Computed values

According to r²SCAN, Ca2Co2Sn2C (space group C2/m) has an electrons per atom (filled shells, C 2p) of 3.4 and a band centre from the Fermi level (filled shells, C 2p) of -3.85 eV.

According to r2SCAN+rVV10, BaCaBi (space group I4/mmm, #139) has a shear modulus of 21.4 GPa, a Young's modulus of 51.8 GPa, a Poisson ratio of 0.21, a density of 5.50 g/cm³, a hydrostatic bulk modulus of 29.9 GPa and a universal anisotropy index of 0.50.

At the r²SCAN level, CaPt2InGe (space group P4/nmm, #129) shows an electrons per atom (filled shells, Ge 4s) of 1.5, a band centre from the Fermi level (filled shells, Ge 4s) of -9.44 eV, an electrons per atom (filled shells, Ge 4p) of 3.1 and a band centre from the Fermi level (filled shells, Ge 4p) of -4.08 eV.

According to r²SCAN, Zr2FeAu (space group P4/mmm, #123) has a plasma frequency of 4.26 eV, a rms Fermi velocity of 4.16 ×10⁵ m/s, a resistivity times mean free path of 12.1 ×10⁻¹⁶ Ω m², a lowest plasma frequency of 2.89 eV, a highest plasma frequency of 4.81 eV and a resistivity times mean free path along best axis of 9.79 ×10⁻¹⁶ Ω m².